DFT results

Q: What does r2SCAN + spin-orbit coupling give for cinnabar (HgS) in P3221?
A: The Seebeck tensor component S_aa at 900 K without doping is -388 uV/K and the intrinsic c-axis thermopower at 900 K is -833 uV/K.

Q: What does r2SCAN meta-GGA give for Mg4SnGe in R-3m?
A: The avg. on-site spring constant k of Mg is 66 N/m, the avg. on-site spring constant k of Sn is 112 N/m and the avg. on-site spring constant k of Ge is 89 N/m.

Task: estimate the r2SCAN meta-GGA result for tetragonal KAuO in I4/mmm (T/K = 300).
Answer: 100 × F_cubic/F_harmonic at classical thermal displacements 22, 4ph percentage of the scattering rate of heat-carrying modes 9 and percentage contribution of tunneling to thermal conductivity 6

Task: estimate the r2SCAN + spin-orbit coupling result for holes in Ba3Nb6Si4O26 in P-62m (remark: The holes are so heavy that they may hop rather than move in bands, which the calculation assumes).
Answer: S at carrier concentration 1e+18 cm⁻³ and T = 300 K 792 uV/K, S at carrier concentration 1e+19 cm⁻³ and T = 300 K 594 uV/K, S at carrier concentration 1e+20 cm⁻³ and T = 300 K 395 uV/K and S at carrier concentration 1e+21 cm⁻³ and T = 300 K 194 uV/K